First-principles data

We ran r²SCAN on Cu2PtRuO5 (P-1, no. 2) (remark: the magnetic order is undecided) and found that its magnetic moment is 0.05 μB/atom.
We ran r2SCAN+rVV10 on SiN2 (Pa-3) and found that its magnetic moment is 0.00 μB/atom.